We ran r2SCAN on RhPtZnIn [Pmmm, no. 47] and found that its electrons per atom (filled shells, Rh 4d) is 8.6, its band centre from the Fermi level (filled shells, Rh 4d) is -2.26 eV, its electrons per atom (filled shells, Pt 5d) is 9.2, its band centre from the Fermi level (filled shells, Pt 5d) is -3.41 eV, its electrons per atom (filled shells, Zn 3d) is 10 and its band centre from the Fermi level (filled shells, Zn 3d) is -7.36 eV.

When YPt2GaAl [I-4m2] is calculated with r2SCAN, the resistivity times mean free path along worst axis is 15.7 ×10⁻¹⁶ Ω m².